Computed values

When ordered Y2Hf1.5Zr1.5O9 (Cm) is calculated with DD-r2SCANH, the calculated bandgap energy is 5.33 eV.
We ran HSE06 hybrid DFT on BaSrGeS4 (P21/m) and found that its calculated smallest direct gap is 3.744 eV.
We ran optB86b-vdW on Al6NP4As (P3m1) and found that its median optical transition energy is 4.788 eV.
We ran DFT (PBEsol) on Cu2Ag (I4/mmm) and found that its density ρ is 9.873 g cm⁻³, its average nearest-neighbor distance is 2.544 Å, its unit cell dimension a is 2.745 Å, its c-axis length is 10.49 Å and its mean Cu-site bond distance (CN = 12) is 2.635 Å.
We ran DFT (PBEsol) on La3ZnN (P4/mmm) and found that its formation energy is -0.73 eV/atom.
When Bi3InSe6 (R3m) is calculated with rev-vdW-DF2, the average volume per atom is 28.1 Å³/atom.
When Cu5Al7 (Amm2) is calculated with r2SCAN meta-GGA, the average volume per atom is 13.7 Å³/atom.
We ran PET-OMat-S (machine-learned potential) on NiPtF6 (P312) (remark: without LO-TO splitting) and found that its top zone-centre optical mode is 578 1/cm.